Calculated properties

PET-MAD-S 1.6 (machine-learned potential) run on HfSi5Ge6 [P3m1] finished: atomic volume = 22.5 Å³/atom
DFT (r2SCAN) run on In3GaN4 [Pm] finished: calculated smallest valence-to-conduction band gap at the same k-point = 0.347 eV
DFT (PBEsol) run on Ge2SiN4 [Pm] finished: atomic volume = 11.7 Å³/atom
MACE-MPA-0 (machine-learned potential) run on L12 Pt3Sn [Pm-3m], under 5 GPa pressure finished: wavenumber of the lowest-lying optical phonon at the Brillouin zone centre (negative if imaginary) = 89.13 cm^-1
DFT (LDA) run on Si2N2O [Cmc21], -2.4% uniaxial strain along [100] (remark: without LO-TO splitting) finished: highest-frequency Γ mode without LO–TO splitting = 1107 cm^-1
DFT (PBE) run on magnesium bismuth bromide (Mg2BiBr) [R-3m] finished: E_form = -0.54 eV atom⁻¹
DFT (PBE) run on AuBe [Pm-3m] (remark: doubtful) finished: incompressibility = 329 GPa
PET-MAD-S 1.6 (machine-learned potential) run on GeSi2N4 [P21/m] finished: atomic volume = 11.0 Å³/atom
DFT (PBEsol) run on Fe-Cu compound Fe5Cu3 [I4/mmm] finished: density of states within about 0.2 eV of the Fermi energy = 0.857 states/eV per atom, spin polarisation of the electronic states near the Fermi level = -46.58 %, largest local spin magnetic moment μ_spin = 2.578 μ_B
hybrid DFT (HSE06) run on ordered MnS0.5Se0.5 [P4mm] finished: net spin moment = 0.00 μB per atom
DFT (PBE) run on sodium lithium tantalum oxide (NaLiTa2O6) [R32] (remark: doubtful) finished: conduction-band effective mass = 0.59 m₀
DFT (PBEsol) run on Pb2MgS2Se [P-3m1] finished: calculated smallest valence-to-conduction band gap at the same k-point = 0.690 eV